DFT results

## α-Al₂SrO₄
r²SCAN results
density: 3.56 g/cm³
energy above competing phases: -7 meV/atom
cohesive energy: 6.23 eV/atom

## Cu₂Sr₄O₇ in P2₁/c
r2SCAN+U results
density: 5.43 g/cm³
energy above competing phases: -1 meV/atom

## ZrPbO₄ in I4₁/a
r²SCAN results
density: 8.24 g/cm³
energy above competing phases: 47 meV/atom
cohesive energy: 5.62 eV/atom

## elpasolite InKRb₂F₆
r²SCAN results
density: 3.84 g/cm³
energy above competing phases: 15 meV/atom
cohesive energy: 3.98 eV/atom

## Al₂Cu₂Se₃S in C2
r²SCAN results
density: 4.50 g/cm³
energy above competing phases: 4 meV/atom
cohesive energy: 3.99 eV/atom

## SnGaNi in Pnma
r²SCAN results
density: 8.13 g/cm³
energy above competing phases: 95 meV/atom
cohesive energy: 3.77 eV/atom
states at Fermi level: 0.26 per eV per atom

## Al₄SrBaO₈ in Imm2
r²SCAN results
density: 3.95 g/cm³
energy above competing phases: -13 meV/atom
cohesive energy: 6.26 eV/atom

## CdBeSi₂P₄ in I4̄2m
r²SCAN results
density: 3.34 g/cm³
energy above competing phases: 77 meV/atom
cohesive energy: 3.76 eV/atom

## Pt₃Mg₂O₈ in P6₃mc
r²SCAN results
density: 8.57 g/cm³
energy above competing phases: 25 meV/atom
cohesive energy: 4.67 eV/atom

## Ga2IrO6 in Pnnm
r²SCAN results
density: 7.36 g/cm³
energy above competing phases: 118 meV/atom
cohesive energy: 4.68 eV/atom
states at Fermi level: 0.37 per eV per atom

## Fe2MnAl in I4/mmm
r²SCAN results
density: 6.35 g/cm³
energy above competing phases: 85 meV/atom
cohesive energy: 4.14 eV/atom
states at Fermi level: 0.73 per eV per atom

## ZrNiSb in Pnma
r²SCAN results
density: 8.45 g/cm³
energy above competing phases: 42 meV/atom
cohesive energy: 4.98 eV/atom
states at Fermi level: 0.48 per eV per atom

## VPtO₄ in Cmmm
r2SCAN+U+rVV10 results
density: 8.34 g/cm³
energy above competing phases: 6 meV/atom

## famatinite Cu₃SbS₄
r²SCAN results
density: 4.73 g/cm³
energy above competing phases: 15 meV/atom
cohesive energy: 3.56 eV/atom
lab value: density 4.687 g/cm³ (famatinite, 298 K, mineral, pycnometric)

## RuLaNaH₆ in F4̄3m
r²SCAN results
density: 4.61 g/cm³
energy above competing phases: -118 meV/atom
cohesive energy: 3.41 eV/atom

## TaLiO₂ in P6₃/mmc
r²SCAN results
density: 9.64 g/cm³
energy above competing phases: -28 meV/atom
cohesive energy: 6.36 eV/atom

## Rh₂CeB₂C in I4/mmm
r²SCAN results
density: 8.39 g/cm³
energy above competing phases: -44 meV/atom
cohesive energy: 6.50 eV/atom
states at Fermi level: 0.33 per eV per atom

## Mn₂TaB₄ in Immm
r²SCAN results
density: 8.99 g/cm³
energy above competing phases: -13 meV/atom
cohesive energy: 6.20 eV/atom
states at Fermi level: 0.24 per eV per atom

## scheelite SrWO4 in I41/a
r²SCAN results
density: 6.33 g/cm³
energy above competing phases: -122 meV/atom
cohesive energy: 6.41 eV/atom
lab value: density 6.372 g/cm³ (tetragonal, X-ray)

## Hf6O in R-3
r²SCAN results
density: 13.28 g/cm³
energy above competing phases: -23 meV/atom
cohesive energy: 6.73 eV/atom
states at Fermi level: 0.26 per eV per atom

## GaZn₂CuTe₄ in I4̄2m
r²SCAN results
density: 5.76 g/cm³
energy above competing phases: 5 meV/atom
cohesive energy: 2.80 eV/atom

## In₃AgAs₂S₂ in P4̄m2
r²SCAN results
density: 5.21 g/cm³
energy above competing phases: 27 meV/atom
cohesive energy: 3.18 eV/atom

## KClO₂ in Cmcm
r²SCAN results
density: 2.48 g/cm³
energy above competing phases: 362 meV/atom
cohesive energy: 2.73 eV/atom

## Sc₃Se₂S₂ in C2/m
r²SCAN results
density: 3.97 g/cm³
energy above competing phases: 2 meV/atom
states at Fermi level: 0.29 per eV per atom

## SnMn₂CaO₆ in R3
r2SCAN+U results
density: 5.12 g/cm³
energy above competing phases: 85 meV/atom

## MoYN₃ in C2/c
r²SCAN results
density: 5.06 g/cm³
energy above competing phases: -63 meV/atom
cohesive energy: 5.94 eV/atom

## AgNa₅O₄ in C2/m
r²SCAN results
density: 3.26 g/cm³
energy above competing phases: -5 meV/atom
cohesive energy: 3.15 eV/atom

## V₆MgO₅F₁₉ in P1
r2SCAN+U results
density: 3.21 g/cm³
energy above competing phases: 50 meV/atom

## Rh₃Tc in P6₃/mmc
r²SCAN results
density: 12.26 g/cm³
energy above competing phases: 48 meV/atom
cohesive energy: 5.72 eV/atom
states at Fermi level: 1.19 per eV per atom

## SnBeP₂ in I4̄2d
r2SCAN+rVV10 results
density: 4.00 g/cm³
energy above competing phases: 0 meV/atom
cohesive energy: 3.91 eV/atom

## YLa₃O₆ in Cm
r²SCAN results
density: 6.19 g/cm³
energy above competing phases: 20 meV/atom
cohesive energy: 7.01 eV/atom

## tetragonal β-Bi₂O₃
r2SCAN+rVV10 results
density: 9.25 g/cm³
energy above competing phases: 13 meV/atom
cohesive energy: 4.06 eV/atom
lab value: density 9.14 g/cm³ (β, tetragonal); Bi2O3 (P21/c): cohesive energy 1735.6 kJ/mol (298.15 K, enthalpy of atomisation at 298 K)